DFT results

In₂O₃ in the amorphous phase, O atom (bonded to 3 In at 2.06 to 2.14 Å) (the higher in coupling of 2 such), defect-free, quenched sample 6 / r2SCAN with semicore states (remark: such values missed their lab check; a learned potential made the glass) / quadrupole coupling C_Q of ¹⁷O: 5.15 MHz
amorphous In-Ga-Zn oxide (In:Ga:Zn = 3:2:1), O atom (bonded to 2 In, 1 Ga and 1 Zn; 3.53 Å from the defect) at interstitial H (charge +1; as a hydroxyl; nearest metals Ga at 2.4 Å, In at 2.6 Å, Ga at 2.7 Å, Ga at 2.7 Å and In at 3.2 Å) / HSE06 on r2SCAN geometries (remark: such values missed their lab check; a learned potential made the glass) / quadrupole coupling C_Q of ¹⁷O: 3.25 MHz
amorphous ternary oxide containing indium and gallium in a mole ratio of 1 to 1, O atom (bonded to 3 In at 2.07 to 2.19 Å), defect-free, quenched sample 5 / r2SCAN with semicore states (remark: such values missed their lab check; a learned potential made the glass) / quadrupole coupling C_Q of ¹⁷O: 5.70 MHz
amorphous ternary oxide containing indium and zinc in a mole ratio of 2 to 1, O atom (bonded to 3 In and 1 Zn; 2.79 Å from the defect) at an O vacancy (charge +2; the missing O was bonded to 4 In; nearest metals In at 2.1 Å, In at 2.3 Å, In at 2.5 Å, In at 2.6 Å and In at 3.3 Å) / HSE06 on r2SCAN geometries (remark: such values missed their lab check; a learned potential made the glass) / quadrupole coupling C_Q of ¹⁷O: 3.04 MHz
amorphous ternary oxide containing gallium and zinc in a mole ratio of 5 to 1, O atom (bonded to 2 Ga and 1 Zn; 2.72 Å from the defect) at interstitial H (charge -1; as a hydroxyl; nearest metals Ga at 2.4 Å, Ga at 2.5 Å, Ga at 2.6 Å, Ga at 3.1 Å and Ga at 3.2 Å) / HSE06 on r2SCAN geometries (remark: such values missed their lab check; a learned potential made the glass; metals trap two of the electrons; includes a lasting rearrangement of the glass) / quadrupole coupling C_Q of ¹⁷O: -5.47 MHz
amorphous indium gallium zinc oxide with an atomic ratio of In:Ga:Zn = 5:1:6, O atom (bonded to 4 In; 3.09 Å from the defect) at an O vacancy holding one H (charge +1; as H on metal; the missing O was bonded to 2 In and 2 Zn; nearest metals Zn at 1.7 Å, In at 2.0 Å, In at 2.6 Å, Zn at 2.8 Å and Zn at 3.0 Å) / DFT (r2SCAN) (remark: such values missed their lab check; a learned potential made the glass; the sign means little, as η is near 1) / quadrupole coupling C_Q of ¹⁷O: -1.94 MHz / field-gradient asymmetry η: 0.93
amorphous ternary oxide containing indium and gallium in a mole ratio of 1 to 2, O atom (bonded to 1 In and 2 Ga at 1.94 to 2.19 Å), defect-free, quenched sample 3 / r2SCAN with semicore states (remark: such values missed their lab check; a learned potential made the glass) / quadrupole coupling C_Q of ¹⁷O: 2.99 MHz
amorphous ternary oxide containing indium and gallium in a mole ratio of 3 to 1, O atom (bonded to 3 In; 3.55 Å from the defect) at an O vacancy holding one H (charge +1; as H on metal; the missing O was bonded to 4 In; nearest metals In at 1.9 Å, In at 2.3 Å, In at 2.6 Å, In at 2.8 Å and In at 3.3 Å) / DFT (r2SCAN) (remark: such values missed their lab check; a learned potential made the glass) / quadrupole coupling C_Q of ¹⁷O: 6.53 MHz / field-gradient asymmetry η: 0.37
amorphous In-Ga-Zn oxide (In:Ga:Zn = 2:1:3), O atom (bonded to 4 Zn; 2.97 Å from the defect) at interstitial H (charge -1; as a hydroxyl; nearest metals Zn at 2.4 Å, Ga at 2.4 Å, Zn at 2.4 Å, Zn at 2.7 Å and Ga at 3.1 Å) / HSE06 on r2SCAN geometries (remark: such values missed their lab check; a learned potential made the glass; it may ionize in a larger cell; metals trap two of the electrons, and in HSE06 such forms are almost never as stable as charge +1) / quadrupole coupling C_Q of ¹⁷O: 2.59 MHz
amorphous ternary oxide containing indium and gallium in a mole ratio of 2 to 1, O atom (bonded to 1 In and 2 Ga at 1.90 to 2.18 Å), defect-free, quenched sample 8 / r2SCAN with semicore states (remark: such values missed their lab check; a learned potential made the glass) / quadrupole coupling C_Q of ¹⁷O: -3.85 MHz
amorphous In-Ga oxide (In:Ga = 1:5), O atom (bonded to 1 In and 2 Ga; 3.77 Å from the defect) at interstitial H (charge -1; as a hydroxyl; nearest metals Ga at 2.2 Å, Ga at 2.4 Å, In at 2.7 Å, In at 3.0 Å and Ga at 3.2 Å) / HSE06 on r2SCAN geometries (remark: such values missed their lab check; a learned potential made the glass; metals trap two of the electrons, and in HSE06 such forms are almost never as stable as charge +1; includes a lasting rearrangement of the glass; the sign means little, as η is near 1) / quadrupole coupling C_Q of ¹⁷O: 4.61 MHz
amorphous ternary oxide containing indium and zinc in a mole ratio of 1 to 3, O atom (bonded to 2 In and 2 Zn at 1.95 to 2.12 Å), defect-free, quenched sample 5 / LAK on r2SCAN geometries (remark: such values missed their lab check; a learned potential made the glass) / quadrupole coupling C_Q of ¹⁷O: -2.35 MHz
amorphous Ga-Zn oxide (Ga:Zn = 1:5), O atom (bonded to 4 Zn; to 5 Zn without the defect; 3.74 Å from the defect) at interstitial H (charge -1; as a hydroxyl; nearest metals Zn at 2.3 Å, Zn at 2.4 Å, Zn at 2.6 Å, Ga at 2.6 Å and Zn at 2.6 Å) / DFT (r2SCAN) (remark: such values missed their lab check; a learned potential made the glass; metals trap two of the electrons, and in HSE06 such forms are almost never as stable as charge +1; includes a lasting rearrangement of the glass; the sign means little, as η is near 1) / quadrupole coupling C_Q of ¹⁷O: 2.04 MHz / field-gradient asymmetry η: 0.99
amorphous ternary oxide containing indium and zinc in a mole ratio of 1 to 2, O atom (bonded to 1 In and 3 Zn; 3.47 Å from the defect) at interstitial H (charge +1; as a hydroxyl; nearest metals Zn at 2.3 Å, Zn at 2.5 Å, In at 2.7 Å, In at 2.7 Å and In at 2.7 Å) / HSE06 on r2SCAN geometries (remark: such values missed their lab check; a learned potential made the glass; the sign means little, as η is near 1) / quadrupole coupling C_Q of ¹⁷O: 2.58 MHz
low-density a-InGaZnO₄ model with ρ = 5.24 g·cm⁻³, O atom (bonded to 1 In, 1 Ga and 1 Zn; 3.40 Å from the defect) at an O vacancy with one H 4.2 Å away (charge -1; as H on metal; the missing O was bonded to 2 In and 1 Zn; the metals nearest to the vacant site are In at 1.6 Å, In at 1.8 Å, Zn at 2.2 Å, Zn at 2.6 Å and In at 3.4 Å) / HSE06 on r2SCAN geometries (remark: such values missed their lab check; a learned potential made the glass; metals trap two of the electrons, and in HSE06 such forms are almost never as stable as charge +1) / quadrupole coupling C_Q of ¹⁷O: -4.51 MHz
amorphous indium gallium zinc oxide with an atomic ratio of In:Ga:Zn = 2:3:1, O atom (bonded to 1 In and 2 Ga at 1.80 to 2.20 Å), defect-free, quenched sample 8 / LAK on r2SCAN geometries (remark: such values missed their lab check; a learned potential made the glass) / quadrupole coupling C_Q of ¹⁷O: 5.00 MHz
amorphous indium gallium zinc oxide with an atomic ratio of In:Ga:Zn = 2:1:2, O atom (bonded to 2 In and 1 Zn; to 2 In, 1 Ga and 1 Zn without the defect; 3.31 Å from the defect) at an O vacancy (charge 0; the missing O was bonded to 2 In, 1 Ga and 1 Zn; nearest metals Zn at 1.5 Å, Ga at 1.6 Å, In at 2.7 Å, In at 2.7 Å and Zn at 3.2 Å) / HSE06 on r2SCAN geometries (remark: such values missed their lab check; a learned potential made the glass) / quadrupole coupling C_Q of ¹⁷O: -3.71 MHz
amorphous In-Ga-Zn oxide (In:Ga:Zn = 1:4:1), O atom (bonded to 3 Ga at 1.87 to 2.03 Å), defect-free, quenched sample 4 / r2SCAN with semicore states (remark: such values missed their lab check; a learned potential made the glass) / quadrupole coupling C_Q of ¹⁷O: 5.61 MHz
amorphous ternary oxide containing gallium and zinc in a mole ratio of 2 to 1, O atom (bonded to 2 Ga and 1 Zn at 1.83 to 1.97 Å), defect-free, quenched sample 5 / LAK on r2SCAN geometries (remark: such values missed their lab check; a learned potential made the glass) / quadrupole coupling C_Q of ¹⁷O: 4.75 MHz
amorphous ternary oxide containing indium and zinc in a mole ratio of 5 to 1, O atom (bonded to 2 In and 2 Zn; 3.64 Å from the defect) at interstitial H (charge +1; as a hydroxyl; nearest metals Zn at 2.5 Å, In at 2.6 Å, In at 2.6 Å, In at 3.0 Å and Zn at 3.2 Å) / DFT (r2SCAN) (remark: such values missed their lab check; a learned potential made the glass; the sign means little, as η is near 1) / quadrupole coupling C_Q of ¹⁷O: 1.68 MHz / field-gradient asymmetry η: 0.90
amorphous In-Ga-Zn oxide (In:Ga:Zn = 5:1:3), O atom (bonded to 4 In at 2.11 to 2.14 Å), defect-free, quenched sample 6 / r2SCAN with semicore states (remark: such values missed their lab check; a learned potential made the glass) / quadrupole coupling C_Q of ¹⁷O: 1.76 MHz
amorphous indium gallium zinc oxide with an atomic ratio of In:Ga:Zn = 3:1:1, O atom (bonded to 3 In and 1 Ga; 3.69 Å from the defect) at interstitial H (charge +1; as a hydroxyl; nearest metals Zn at 2.2 Å, In at 2.4 Å, In at 2.6 Å, Ga at 2.6 Å and In at 2.9 Å) / LAK on r2SCAN geometries (remark: such values missed their lab check; a learned potential made the glass) / quadrupole coupling C_Q of ¹⁷O: 2.94 MHz
amorphous indium gallium zinc oxide with an atomic ratio of In:Ga:Zn = 2:1:1, O atom (bonded to 3 In and 1 Zn; 3.87 Å from the defect) at an O vacancy with one H 2.2 Å away (charge -1; as H on metal; the missing O was bonded to 1 In and 2 Ga; the metals nearest to the vacant site are Ga at 1.0 Å, Ga at 1.8 Å, In at 2.7 Å, In at 3.0 Å and Zn at 3.4 Å) / DFT (r2SCAN) (remark: such values missed their lab check; a learned potential made the glass; metals trap two of the electrons, and in HSE06 such forms are almost never as stable as charge +1) / quadrupole coupling C_Q of ¹⁷O: 3.02 MHz / field-gradient asymmetry η: 0.74
amorphous indium gallium zinc oxide with an atomic ratio of In:Ga:Zn = 1:3:6, O atom (bonded to 1 In, 1 Ga and 2 Zn; 2.49 Å from the defect) at interstitial H (charge -1; as H on metal; nearest metals Zn at 1.7 Å, Ga at 1.9 Å, Ga at 2.8 Å, In at 2.8 Å and Zn at 2.9 Å) / HSE06 on r2SCAN geometries (remark: such values missed their lab check; a learned potential made the glass; usually not the lowest form at this charge) / quadrupole coupling C_Q of ¹⁷O: -2.24 MHz